Calculated properties

harmonic transition-state theory on rev-vdW-DF2 predicts that the reaction Si3H8* → SiH3SiH2SiH2* + H* on Co/Si-terminated CoSi(100) precovered with 3.2 Me-amd per nm² (1.56 nm² cell, Me-amd: N,N'-dimethylacetamidinate) (remark: this method missed its lab check on clean surfaces' barriers; it may split as it lands; the layer has a lower arrangement that the search missed) has a log₁₀ of the forward rate constant kf (s⁻¹) at 200 °C of 8.0, a log₁₀ of the forward rate constant kf (s⁻¹) at 300 °C of 8.9 and a log₁₀ of the forward rate constant kf (s⁻¹) at 400 °C of 9.4. harmonic transition-state theory on rev-vdW-DF2 predicts that the Hf(HF)NF2* fragmentation step giving HfNF2* + HF* on a HfN(100) slab with an Hf/N mixed termination (remark: this method missed its lab check on barriers; a reactant or product has no intact minimum) has a log₁₀ of the forward rate constant kf (s⁻¹) at 200 °C of 6.7, a log₁₀ of the forward rate constant kf (s⁻¹) at 300 °C of 7.8 and a log₁₀ of the forward rate constant kf (s⁻¹) at 400 °C of 8.5. harmonic transition-state theory on r2SCAN+rVV10//rev-vdW-DF2 gives the reaction SiI3N(C(CH3)(NCH3))(CH3)* ⟶ SiI2N(C(CH3)(NCH3))(CH3)* + I* on a NiSi(010) slab terminated by Ni and Si (cell axes ordered b < a < c) (remark: the same calculation in rev-vdW-DF2 missed its lab check on barriers; a lower, chelated state may have been missed) a log₁₀ of the forward rate constant kf (s⁻¹) at 200 °C of 10.2, a log₁₀ of the forward rate constant kf (s⁻¹) at 300 °C of 10.7 and a log₁₀ of the forward rate constant kf (s⁻¹) at 400 °C of 11.1. harmonic transition-state theory on RPBE//rev-vdW-DF2 predicts that the reaction Cu(hfac)(cod)* → Cu(hfac)* + cod* on Al-terminated θ-CuAl2(001) precovered with 15.9 Al per nm² (1.83 nm² cell, cod: 1,5-cyclooctadiene, hfac: hexafluoroacetylacetonate) (remark: the surface itself rearranges; the saddle has no imaginary mode on a rigid slab; may be too fast, as any rise to the separated fragments isn't counted) has a log₁₀ of the forward rate constant kf (s⁻¹) at 200 °C of 6.3, a log₁₀ of the forward rate constant kf (s⁻¹) at 300 °C of 7.4 and a log₁₀ of the forward rate constant kf (s⁻¹) at 400 °C of 8.3. harmonic transition-state theory on rev-vdW-DF2 predicts that the reaction Al(N(CH3)2)2(acac)* → Al(N(CH3)2)(acac)* + N(CH3)2* on Al-terminated NiAl(100) (acac: acetylacetonate) (remark: this method missed its lab check on barriers) has a log₁₀ of the forward rate constant kf (s⁻¹) at 200 °C of 7.3, a log₁₀ of the forward rate constant kf (s⁻¹) at 300 °C of 8.3, a log₁₀ of the forward rate constant kf (s⁻¹) at 400 °C of 9.1, a log10 of the reverse rate constant in s⁻¹ at 300 °C, per site at unit coverages of 5.0 and a log10 of the reactive uptake coefficient per gas-surface collision at T = 300 °C of 0.0. harmonic transition-state theory on rev-vdW-DF2 predicts that H elimination from adsorbed SiH2I2 to adsorbed SiHI2 on Si-terminated IrSi(011) (lattice axes b < a < c) carrying 19.1 Ir/nm² (supercell area of 1.57 nm²) (remark: this method missed its lab check on clean surfaces' barriers; it may split as it lands; the saddle has no imaginary mode on a rigid slab; the surface itself rearranges) has a log₁₀ of the forward rate constant kf (s⁻¹) at 200 °C of 10.5, a log₁₀ of the forward rate constant kf (s⁻¹) at 300 °C of 10.8 and a log₁₀ of the forward rate constant kf (s⁻¹) at 400 °C of 11.1. harmonic transition-state theory on r2SCAN+rVV10//rev-vdW-DF2 gives the H-transfer step from adsorbed CH3CH2CH2CH2 to the Rh(100) surface, CH3CH2CH2CH2* → CH3CH2CHCH2* + H* (remark: the same calculation in rev-vdW-DF2 missed its lab check on barriers) a log₁₀ of the forward rate constant kf (s⁻¹) at 200 °C of 12.5, a log₁₀ of the forward rate constant kf (s⁻¹) at 300 °C of 12.6, a log₁₀ of the forward rate constant kf (s⁻¹) at 400 °C of 12.6 and a log10 of the reverse rate constant in s⁻¹ at 300 °C, per site at unit coverages of 6.8. harmonic transition-state theory on r2SCAN+rVV10//rev-vdW-DF2 predicts that the reaction TaH(NH3)Cp2* → TaH(NH2)Cp2* + H* on N-terminated ε-TaN(10-11) (remark: the same calculation in rev-vdW-DF2 missed its lab check on barriers; an adsorbate's ring lies on the surface, and has nearly left its metal) has a log₁₀ of the forward rate constant kf (s⁻¹) at 200 °C of 7.8, a log₁₀ of the forward rate constant kf (s⁻¹) at 300 °C of 8.6, a log₁₀ of the forward rate constant kf (s⁻¹) at 400 °C of 9.2 and a log10 of the reverse rate constant in s⁻¹ at 300 °C, per site at unit coverages of -6.0. harmonic transition-state theory on RPBE//rev-vdW-DF2 predicts that the reaction ZrCp2Cl* → ZrCp2* + Cl* on Al-terminated D023-ZrAl3(110) (remark: the barrier may be far too high, as the path may not begin at the reactant's lowest pose) has a log₁₀ of the forward rate constant kf (s⁻¹) at 200 °C of 1.1, a log₁₀ of the forward rate constant kf (s⁻¹) at 300 °C of 3.0, a log₁₀ of the forward rate constant kf (s⁻¹) at 400 °C of 4.4 and a log10 of the reverse rate constant in s⁻¹ at 300 °C, per site at unit coverages of 5.4. harmonic transition-state theory on RPBE//rev-vdW-DF2 gives the reaction Ru(EtCp)(dmpd)* → Ru(dmpd)* + (EtCp)* on Ru(0001) precovered with 1.3 dmpd per nm² (1.59 nm² cell, dmpd: 2,4-dimethylpentadienyl) (remark: the path may rise further; a lower path may have been missed; only an estimate, as no saddle converged; may be too fast, as any rise to the separated fragments isn't counted; the reactant is unbound in this method, so this means little) a log₁₀ of the forward rate constant kf (s⁻¹) at 200 °C of -17.1, a log₁₀ of the forward rate constant kf (s⁻¹) at 300 °C of -11.8 and a log₁₀ of the forward rate constant kf (s⁻¹) at 400 °C of -8.1. harmonic transition-state theory on r2SCAN+rVV10//rev-vdW-DF2 gives the reaction NiCp(NO)* → Ni(Cp)* + NO* on Al-terminated Ni2Al3(10-11) (remark: the same calculation in rev-vdW-DF2 missed its lab check on barriers; it probably has a faster way to split; only an estimate, as no saddle converged; further bonds break past the saddle) a log₁₀ of the forward rate constant kf (s⁻¹) at 200 °C of 8.8, a log₁₀ of the forward rate constant kf (s⁻¹) at 300 °C of 9.5, a log₁₀ of the forward rate constant kf (s⁻¹) at 400 °C of 10.0, a log10 of the reverse rate constant in s⁻¹ at 300 °C, per site at unit coverages of -13.0 and a log10 of the reactive uptake coefficient per gas-surface collision at T = 300 °C of 0.0. harmonic transition-state theory on rev-vdW-DF2 gives the reaction CH3NC(CH3)O* + O* → CH3C(O)NCH2* + OH* on Co(0001) (remark: this method missed its lab check on barriers) a base-10 logarithm of the per-site forward rate constant in s⁻¹ at 200 °C and unit coverages of 0.6, a base-10 logarithm of the per-site forward rate constant in s⁻¹ at 300 °C and unit coverages of 2.7, a base-10 logarithm of the per-site forward rate constant in s⁻¹ at 400 °C and unit coverages of 4.2 and a log10 of the reverse rate constant in s⁻¹ at 300 °C, per site at unit coverages of 5.1. harmonic transition-state theory on optB88-vdW//rev-vdW-DF2 predicts that the elementary step CH2OH* → CH2* + OH* over silicon-terminated ZrSi2(021) indexed with c < a < b (remark: the same calculation in rev-vdW-DF2 missed its lab check on barriers) has a log₁₀ of the forward rate constant kf (s⁻¹) at 200 °C of 3.8, a log₁₀ of the forward rate constant kf (s⁻¹) at 300 °C of 5.5, a log₁₀ of the forward rate constant kf (s⁻¹) at 400 °C of 6.7 and a log10 of the reverse rate constant in s⁻¹ at 300 °C, per site at unit coverages of -6.6. harmonic transition-state theory on optB88-vdW//rev-vdW-DF2 gives the reaction H2* + Br* → HBr* + H* on Sc/Si-terminated ScSi(010) (axes c < a < b) (remark: the same calculation in rev-vdW-DF2 missed its lab check on barriers; probably too high; no saddle, and the path may rise further) a base-10 logarithm of the per-site forward rate constant in s⁻¹ at 200 °C and unit coverages of -9.4, a base-10 logarithm of the per-site forward rate constant in s⁻¹ at 300 °C and unit coverages of -5.6 and a base-10 logarithm of the per-site forward rate constant in s⁻¹ at 400 °C and unit coverages of -3.0. harmonic transition-state theory on r2SCAN+rVV10//rev-vdW-DF2 predicts that TiF4(ads) → TiF3(ads) + F(ads) on Al-terminated Al3Ti(110), C2H5-precovered at 5.7 nm⁻² (supercell area of 1.4 nm²) (remark: the same calculation in rev-vdW-DF2 missed its lab check on clean surfaces' barriers; the surface itself rearranges; the layer rearranges into a higher form than its reference, and a lower one may exist; an adsorbed state may be short-lived; the barrier may be too high, as the path starts above the reactants' lowest state; the saddle has no imaginary mode on a rigid slab; may be too fast, as any rise to the separated fragments isn't counted) has a log₁₀ of the forward rate constant kf (s⁻¹) at 200 °C of 5.9, a log₁₀ of the forward rate constant kf (s⁻¹) at 300 °C of 7.1 and a log₁₀ of the forward rate constant kf (s⁻¹) at 400 °C of 7.9. harmonic transition-state theory on optB88-vdW//rev-vdW-DF2 gives N2H4* → 2 NH2* on Cl-precovered Mo(110) (5.3 Cl/nm²) (supercell area of 1.12 nm²) (remark: the same calculation in rev-vdW-DF2 missed its lab check on clean surfaces' barriers; the layer rearranges into a higher form than its reference, and a lower one may exist) a log₁₀ of the forward rate constant kf (s⁻¹) at 200 °C of 11.5, a log₁₀ of the forward rate constant kf (s⁻¹) at 300 °C of 11.8, a log₁₀ of the forward rate constant kf (s⁻¹) at 400 °C of 12.1 and a log10 of the reverse rate constant in s⁻¹ at 300 °C, per site at unit coverages of -8.6. harmonic transition-state theory on RPBE//rev-vdW-DF2 gives the reaction MoCl4* + Si* → MoCl3* + SiCl* on Mo/Si-terminated tetragonal MoSi2(110) a base-10 logarithm of the per-site forward rate constant in s⁻¹ at 200 °C and unit coverages of 1.6, a base-10 logarithm of the per-site forward rate constant in s⁻¹ at 300 °C and unit coverages of 3.6, a base-10 logarithm of the per-site forward rate constant in s⁻¹ at 400 °C and unit coverages of 5.1 and a log10 of the reverse rate constant in s⁻¹ at 300 °C, per site at unit coverages of 5.7. harmonic transition-state theory on r2SCAN+rVV10//rev-vdW-DF2 gives MoI4(ads) → MoI3(ads) + I(ads) on Si-terminated Mo3Si(110), CH3-precovered at 7.4 nm⁻² (supercell area of 1.35 nm²) (remark: the same calculation in rev-vdW-DF2 missed its lab check on clean surfaces' barriers; the layer has a lower arrangement that the search missed; the layer rearranges into a higher form than its reference, and a lower one may exist; only an estimate, as no saddle converged; may be too fast, as any rise to the separated fragments isn't counted) a log₁₀ of the forward rate constant kf (s⁻¹) at 200 °C of 8.3, a log₁₀ of the forward rate constant kf (s⁻¹) at 300 °C of 9.0 and a log₁₀ of the forward rate constant kf (s⁻¹) at 400 °C of 9.4. harmonic transition-state theory on RPBE//rev-vdW-DF2 predicts that the reaction CH3OH* → CH3* + OH* on Ir(211) precovered with 1.6 acac per nm² (1.82 nm² cell, acac: acetylacetonate) (remark: the layer has a lower arrangement that the search missed; the barrier may be too high, as the path starts above the reactants' lowest state; the search may have missed a lower arrangement of the layer) has a log₁₀ of the forward rate constant kf (s⁻¹) at 200 °C of -3.0, a log₁₀ of the forward rate constant kf (s⁻¹) at 300 °C of -0.2, a log₁₀ of the forward rate constant kf (s⁻¹) at 400 °C of 1.8, a log10 of the reverse rate constant in s⁻¹ at 300 °C, per site at unit coverages of -9.7 and a log10(reaction probability per collision from the gas) at 300 °C, site blocking by the layer ignored of -15.5. harmonic transition-state theory on r2SCAN+rVV10//rev-vdW-DF2 predicts that the SiBr2CH3* fragmentation step giving CH3* + SiBr2* on an W(110) slab (remark: the same calculation in rev-vdW-DF2 missed its lab check on barriers; the barrier may be far too high, as the path may not begin at the reactant's lowest pose; only an estimate, as no saddle converged; a reactant or product has no intact minimum; further bonds break past the saddle) has a log₁₀ of the forward rate constant kf (s⁻¹) at 200 °C of -7.1, a log₁₀ of the forward rate constant kf (s⁻¹) at 300 °C of -3.5 and a log₁₀ of the forward rate constant kf (s⁻¹) at 400 °C of -1.1. harmonic transition-state theory on optB88-vdW//rev-vdW-DF2 gives the reaction HF* → F* + H* on Si-terminated tetragonal WSi2(112) precovered with 16.9 F per nm² (1.24 nm² cell) (remark: the same calculation in rev-vdW-DF2 missed its lab check on clean surfaces' barriers; the surface itself rearranges; the layer has a lower arrangement that the search missed; may include a further rebuilding of the surface) a log₁₀ of the forward rate constant kf (s⁻¹) at 200 °C of 1.7, a log₁₀ of the forward rate constant kf (s⁻¹) at 300 °C of 3.3 and a log₁₀ of the forward rate constant kf (s⁻¹) at 400 °C of 4.4. harmonic transition-state theory on rev-vdW-DF2 predicts that the reaction Ru(CH3CH(CH2)CH3)F4* + H* → RuF4* + CH3CH(CH3)CH3* on Al/Ru-terminated RuAl(110) (remark: this method missed its lab check on barriers; a much lower path may exist) has a base-10 logarithm of the per-site forward rate constant in s⁻¹ at 200 °C and unit coverages of -2.1, a base-10 logarithm of the per-site forward rate constant in s⁻¹ at 300 °C and unit coverages of 0.5, a base-10 logarithm of the per-site forward rate constant in s⁻¹ at 400 °C and unit coverages of 2.3 and a log10 of the reverse rate constant in s⁻¹ at 300 °C, per site at unit coverages of -2.9. harmonic transition-state theory on optB88-vdW//rev-vdW-DF2 gives the reaction Zn(C2H5)F* → ZnF* + C2H5* on Pt(111) (remark: the same calculation in rev-vdW-DF2 missed its lab check on barriers; the saddle is mainly another motion than the bond's breaking) a log₁₀ of the forward rate constant kf (s⁻¹) at 200 °C of 10.8, a log₁₀ of the forward rate constant kf (s⁻¹) at 300 °C of 11.1, a log₁₀ of the forward rate constant kf (s⁻¹) at 400 °C of 11.4, a log10 of the reverse rate constant in s⁻¹ at 300 °C, per site at unit coverages of 1.2 and a log10 of the reactive uptake coefficient per gas-surface collision at T = 300 °C of 0.0. harmonic transition-state theory on rev-vdW-DF2 gives the SiI2(CH3)2* fragmentation step giving SiI2CH3* + CH3* on an Cu(111) slab (remark: this method missed its lab check on barriers; the path may rise further; only an estimate, as no saddle converged; further bonds break past the saddle) a log₁₀ of the forward rate constant kf (s⁻¹) at 200 °C of 2.7, a log₁₀ of the forward rate constant kf (s⁻¹) at 300 °C of 4.6, a log₁₀ of the forward rate constant kf (s⁻¹) at 400 °C of 6.0 and a log10 of the reactive uptake coefficient per gas-surface collision at T = 300 °C of -6.0. harmonic transition-state theory on r2SCAN+rVV10//rev-vdW-DF2 gives the reaction Ti(N(CH3)2)3(Cp)* → Ti(N(CH3)2)3* + (Cp)* on N/Ti-terminated TiN(100) (remark: the same calculation in rev-vdW-DF2 missed its lab check on barriers; the saddle is mainly another motion than the bond's breaking) a log₁₀ of the forward rate constant kf (s⁻¹) at 200 °C of 5.1, a log₁₀ of the forward rate constant kf (s⁻¹) at 300 °C of 6.6, a log₁₀ of the forward rate constant kf (s⁻¹) at 400 °C of 7.6, a log10 of the reverse rate constant in s⁻¹ at 300 °C, per site at unit coverages of -5.1 and a log10 of the reactive uptake coefficient per gas-surface collision at T = 300 °C of -0.7. harmonic transition-state theory on rev-vdW-DF2 gives the reaction Hf(CH3O)(MeCp)(CH3)* → Hf(CH3O)(MeCp)* + CH3* on Si-terminated HfSi(210) (axes b < c < a) (remark: this method missed its lab check on barriers) a log₁₀ of the forward rate constant kf (s⁻¹) at 200 °C of 3.5, a log₁₀ of the forward rate constant kf (s⁻¹) at 300 °C of 5.1, a log₁₀ of the forward rate constant kf (s⁻¹) at 400 °C of 6.3 and a log10 of the reverse rate constant in s⁻¹ at 300 °C, per site at unit coverages of 9.7. harmonic transition-state theory on optB88-vdW//rev-vdW-DF2 predicts that the SiCl2OCH(CH3)2* fragmentation step giving CH3CH(CH3)O* + SiCl2* on a Ti5Si3(0001) slab with an Si/Ti mixed termination (remark: the same calculation in rev-vdW-DF2 missed its lab check on barriers; the program warned about an electronic state; the barrier may be too low, as DFT didn't follow the whole path) has a log₁₀ of the forward rate constant kf (s⁻¹) at 200 °C of 3.7, a log₁₀ of the forward rate constant kf (s⁻¹) at 300 °C of 5.4, a log₁₀ of the forward rate constant kf (s⁻¹) at 400 °C of 6.5 and a log10 of the reverse rate constant in s⁻¹ at 300 °C, per site at unit coverages of -4.9. harmonic transition-state theory on r2SCAN+rVV10//rev-vdW-DF2 gives BH2N(C(CH3)(NCH3))(CH3)* → Me-amd* + BH2* on the Ni(111) surface (Me-amd: N,N'-dimethylacetamidinate) (remark: the same calculation in rev-vdW-DF2 missed its lab check on barriers; a lower, chelated state may have been missed) a log₁₀ of the forward rate constant kf (s⁻¹) at 200 °C of 4.0, a log₁₀ of the forward rate constant kf (s⁻¹) at 300 °C of 5.7 and a log₁₀ of the forward rate constant kf (s⁻¹) at 400 °C of 6.9. harmonic transition-state theory on rev-vdW-DF2 predicts that the reaction Ti(CH3)Cl3* → Ti(CH2)Cl3* + H* on Al-terminated γ-TiAl(110) precovered with 8.8 H per nm² (1.37 nm² cell) (remark: this method missed its lab check on clean surfaces' barriers; may be too fast, as any rise to the separated fragments isn't counted) has a log₁₀ of the forward rate constant kf (s⁻¹) at 200 °C of 0.9, a log₁₀ of the forward rate constant kf (s⁻¹) at 300 °C of 3.0, a log₁₀ of the forward rate constant kf (s⁻¹) at 400 °C of 4.5 and a log10(reaction probability per collision from the gas) at 300 °C, site blocking by the layer ignored of 0.0. harmonic transition-state theory on optB88-vdW//rev-vdW-DF2 gives the reaction Ni(CH2CHCH2)(Cp)* → Ni(CH2CCH2)(Cp)* + H* on Ni-terminated δ-Ni2Si(100) (axes b < a < c) precovered with 22.9 Ni per nm² (supercell area of 1.05 nm²) (remark: the same calculation in rev-vdW-DF2 missed its lab check on clean surfaces' barriers; an adsorbate's ring lies on the surface, and has nearly left its metal; an adsorbed state may be short-lived; the program warned about an electronic state; may be too fast, as any rise to the separated fragments isn't counted) a log₁₀ of the forward rate constant kf (s⁻¹) at 200 °C of 2.4, a log₁₀ of the forward rate constant kf (s⁻¹) at 300 °C of 4.3 and a log₁₀ of the forward rate constant kf (s⁻¹) at 400 °C of 5.6. harmonic transition-state theory on rev-vdW-DF2 predicts that the step Nb(CH3)3Cl2* + H* → Nb(CH3)3Cl* + HCl* on Si-terminated NbSi2(10-12) at a pre-existing H coverage of 9.8 per nm² (supercell area of 1.53 nm²) (remark: this method missed its lab check on clean surfaces' barriers; the layer rearranges into a higher form than its reference, and a lower one may exist; the barrier may be too low, as DFT didn't follow the whole path; DFT didn't follow the whole path; may be too fast, as any rise to the separated fragments isn't counted) has a base-10 logarithm of the per-site forward rate constant in s⁻¹ at 200 °C and unit coverages of -4.2, a base-10 logarithm of the per-site forward rate constant in s⁻¹ at 300 °C and unit coverages of -1.1 and a base-10 logarithm of the per-site forward rate constant in s⁻¹ at 400 °C and unit coverages of 1.1. harmonic transition-state theory on optB88-vdW//rev-vdW-DF2 gives the reaction Ti(CH3)2Cp2* → Ti(cyclo[CCHCHCHCH])(CH3)2(Cp)* + H* on Si-terminated C54-TiSi2(111) precovered with 2.8 (Cp) per nm² (supercell area of 1.82 nm²) (remark: the same calculation in rev-vdW-DF2 missed its lab check on clean surfaces' barriers; the surface itself rearranges; may be too fast, as any rise to the separated fragments isn't counted) a log₁₀ of the forward rate constant kf (s⁻¹) at 200 °C of -5.2, a log₁₀ of the forward rate constant kf (s⁻¹) at 300 °C of -2.4, a log₁₀ of the forward rate constant kf (s⁻¹) at 400 °C of -0.5 and a log10(reaction probability per collision from the gas) at 300 °C, site blocking by the layer ignored of -11.7.